DFT results

When Y5Pd2Cd in I4/mcm is calculated with DFT (r2SCAN), the bulk modulus K is 60 GPa. When Pb$_{3}$SnTe$_{4}$ in R$\bar{3}$m, rhombohedral is calculated with r²SCAN+rVV10, the bulk modulus K is 45 GPa. When Cs3Mg2F7 in I4/mmm is calculated with DFT (r2SCAN), the bulk modulus K is 46 GPa. When Ni$_{2}$Cu$_{3}$Ga$_{8}$ in R$\bar{3}$m, rhombohedral is calculated with DFT (r2SCAN), the bulk modulus K is 114 GPa. When TmCuMo$_{2}$O$_{8}$ in P2/c, monoclinic is calculated with DFT (r2SCAN), the bulk modulus K is 105 GPa. We ran r²SCAN+rVV10 on BaZnO$_{2}$ (barium zincate) in P3$_{1}$21, trigonal and found that its bulk modulus K is 96 GPa. When DyNiSn in Pnma is calculated with DFT (r2SCAN), the bulk modulus K is 98 GPa. We ran r²SCAN+U on Zn$_{2}$VO$_{4}$ in Imma, orthorhombic and found that its bulk modulus K is 182 GPa. We ran DFT (r2SCAN) on Zn5Al7 in Pmm2 and found that its bulk modulus K is 90 GPa. As measured, La (Fm-3m) has a bulk modulus of 24.8 GPa (fcc). When face-centered cubic lanthanum is calculated with DFT (r2SCAN), the bulk modulus K is 22 GPa. When Tl2BaO2 in R-3m is calculated with DFT (r2SCAN), the bulk modulus K is 29 GPa. When Ba2ThS4 in I-42d is calculated with DFT (r2SCAN), the bulk modulus K is 56 GPa. When chalcopyrite silver aluminium sulfide is calculated with r²SCAN+rVV10, the bulk modulus K is 73 GPa. When YTaC$_{2}$ in Pnma, orthorhombic is calculated with DFT (r2SCAN), the bulk modulus K is 187 GPa. When La$_{16}$ZnNi$_{7}$Ir$_{8}$O$_{48}$ in P$\bar{1}$, triclinic is calculated with r²SCAN+U, the bulk modulus K is 172 GPa. When LiBa$_{4}$CuO$_{4}$(CO$_{3}$)$_{2}$ in I$\bar{4}$2m, tetragonal is calculated with r²SCAN+U, the bulk modulus K is 77 GPa.